First-principles data

1. aqueous [Ge(HO2)2(OH)2(H2O)], trigonal bipyramidal, singlet, ligand bound by 2 O, protonated at O ×2; ligand, in any protonation state: peroxide: B3LYP-D4/C-PCM with 12 explicit outer waters average Ge–O bond distance to the ligand 1.869 Å, mean germanium–oxygen distance for coordinated OH⁻ 1.782 Å, average germanium–water bond length 2.044 Å, number of H-bonds donated by the solute to the outer waters 6, number of H-bonds accepted from outer-shell waters 6